{"compound": "Cs3WMoN5", "space_group": "#161", "system": "(11-23) surface plane", "method": "DFT (r2SCAN)", "remark": "may be polar", "E_surf [J m⁻²]": 0.82}
{"compound": "Nb2ReO3", "space_group": "#123", "system": "(210) surface plane", "method": "DFT (r2SCAN)", "E_surf [J m⁻²]": 1.58}